DFT results

Compound & Space group & System & Theory & Remark & Result \\
\hline
La2Cu2O5 & Pbam & Zn substituting for Cu, 1 in 8 & DFT (r2SCAN) & - & density of electronic states g(E) within roughly 0.4 eV on either side of the Fermi level 0.226 states/eV per atom \\
ZrTiNi$_{2}$Ge$_{4}$ & P4mm & As$_{\mathrm{Ge}}$ defect (site 1 of 3), 1 in 16 & DFT (r2SCAN) & - & substitution energy E$_{sub}$ -0.42 eV \\
Zr2TiAl3 & P63/mmc & (10-10) surface, 9.3 Å film & hybrid DFT (HSE06) & doubtful: it includes the strain energy of another functional's geometry & surface energy σ 1.75 J/m2 \\
In$_{3}$Ga$_{4}$As$_{7}$ & P1 & - & N12 & - & theoretical E$_{LUMO}$ − E$_{HOMO}$ 0.055 eV \\
RaPbTeO$_{6}$ (11-20) & P312 & 11.0 Å film & hybrid DFT (HSE06) & - & mean nearest-neighbour distance 2.008 Å; separation of the film's two opposite outermost atomic planes 10.41 Å; separation of the closest pair of atoms 1.795 Å \\
Ba$_{8}$Pd$_{3}$P & R-3m & As$_{\mathrm{P}}$ defect, 1 in 4 & DFT (r2SCAN) & - & substitution energy E$_{sub}$ -0.13 eV \\
Ti$_{4}$Pt$_{4}$AlInSb$_{2}$ & I-4 & - & WC & - & theoretical E$_{g}$ 0.74 eV \\
Co$_{3}$Cu$_{2}$Al$_{2}$ (11-20) & R3m & 3.9 Å film & N12 & - & net magnetic moment μ 0.65 μB per atom \\